DFT results

formula	system	theory	remark	segregation energy from the sixth atomic layer to the fourth atomic layer (negative if favourable) [eV]
H-covered AlN(0001)	neutral Sb atom on N's site, 3/4-monolayer H on the top-layer atoms, 1.00 nm² in-plane cell	RPBE//r2SCAN+rVV10	r2SCAN+rVV10 missed its lab check; includes a rearrangement of the surface	-0.95